[SevenNet-0 (machine-learned potential)] Pt₄Co₄Ge (space group I4/mmm): bulk modulus K = 203 GPa
[SevenNet-0+D3(BJ) (machine-learned potential)] Hf4SnS5Se5 (space group P3m1): bulk modulus K = 39 GPa
[MACE-MPA-0 (machine-learned potential)] Ru₂Pt₂Ni₅ (space group C2/m): bulk modulus K = 223 GPa
[PET-OMat-S (machine-learned potential)] Mg₂Zn₂Se₃Te (space group P3m1), same cell size and shape as Cd₂Zn₂Se₃Te: bulk modulus K = 36 GPa
[PET-OMat-S (machine-learned potential)] Hg₂GeSiP₄ (space group I4̄): bulk modulus K = 69 GPa
[SevenNet-0 (machine-learned potential)] SnGeSi₁₀ (space group P3m1): bulk modulus K = 76 GPa
[hybrid DFT (HSE06)] ordered Mg₀.₅Cd₀.₅Se (space group Amm2), same cell size and shape as MgCdTe₂: bulk modulus K = 12 GPa
[hybrid DFT (HSE06)] Pt₂Pb₅ (space group R3̄m): bulk modulus K = 67 GPa
[DFT (r2SCAN)] Nb3WAl2C2 (space group P3m1): bulk modulus K = 194 GPa
[MACE-MPA-0 (machine-learned potential)] Ga₃Al₅N₇As (space group R3m): bulk modulus K = 154 GPa
[DFT (PBEsol)] CrRuIr₂ (space group P4/mmm), same cell size and shape as NbRuIr₂: bulk modulus K = 206 GPa
[DFT (r2SCAN)] V10Cr (space group C2/m): bulk modulus K = 199 GPa